DFT results

Within HSE06 on r²SCAN geometries, a Ga atom (bonded to 4 O at 1.85 to 1.94 Å) in amorphous InGaZnO4 (a-InGaZnO4) (quenched, defect-free, sample ID 1) (remark: such values missed their lab check; a learned potential made the glass) is found to have a quadrupole coupling C_Q of ⁷¹Ga of 23.5 MHz.
The reaction O-AlEt2* → O-AlHEt* + CH2=CH2 (β-hydride elimination; following O-H* + AlEt3 → O-AlEt2* + C2H6; the grafted Al is bonded to one O and one OH of the surface) on hydroxylated α-cristobalite SiO2(101) with 4.9 single silanols per nm² (1.63 nm² simulation cell) was studied in transition-state theory on rev-vdW-DF2//r²SCAN+rVV10 (remark: not checked against measurements), where its log10 of the rate constant of crossing the barrier in s⁻¹ (100 °C) equals -10.3, its log10 of the rate constant of crossing the barrier in s⁻¹ (200 °C) equals -5.4, its log10 of the rate constant of crossing the barrier in s⁻¹ (300 °C) equals -2.1 and its log10 of the rate constant of crossing the barrier in s⁻¹ (400 °C) equals 0.2.
Within transition-state theory on r²SCAN+rVV10, tetrakis(dimethylamido)hafnium adsorbed on a full inhibitor layer of butylphosphonic acid (bound by BuPO3H2 + OH* → PC4H10O3* + H2O; 3.3 per nm²), less one molecule per cell, on amorphous HfO2 with 6.7 OH per nm² (1.19 nm² cell) (remark: not checked against measurements; one patch of a glass that a learned potential made; with estimated vibrations) is found to have a Arrhenius activation energy of molecular desorption (250 °C) of 1.02 eV, a log10 of the prefactor of molecular desorption in s⁻¹ (250 °C) of 19.1, a log10 of the rate constant of molecular desorption in s⁻¹ (150 °C) of 6.9, a log10 of the rate constant of molecular desorption in s⁻¹ (250 °C) of 9.3 and a log10 of the rate constant of molecular desorption in s⁻¹ (350 °C) of 10.8.
Within r²SCAN+rVV10, SiH3(NMe2) adsorbed on Ru(0001), with a quarter layer of O in hcp hollows (2×2) (undissociated, 0.99 molecules/nm²) (remark: at best metastable, as a reacted form is lower in r2SCAN+rVV10) is found to have a net Bader charge on the adsorbate of 0.12 e and a work function change on adsorption of -0.97 eV.